{"formula": "TiSc2SiO7", "sg": "No. 8", "case": "(001) biaxial strain, ε = -3.6%", "xc": "PET-MAD-S 1.6 (machine-learned potential)", "cell volume per atom [Å3/atom]": 11.8}